Simulation summary

the β-Zr2N2S(0001)/hexagonal WSe2(0001) interface was studied in r2SCAN+rVV10 with HSE06 band edges, where its VBO (Zr2N2S − WSe2) equals -0.484 eV and its CBO (Zr2N2S − WSe2) equals -0.469 eV.

Within r2SCAN+rVV10 with HSE06 band edges, P21/c Ba2TiO4(10-1) on Fd-3m Si(110) is found to have a VBO (Ba2TiO4 − Si) of -3.53 eV and a CBO (Ba2TiO4 − Si) of 1.11 eV.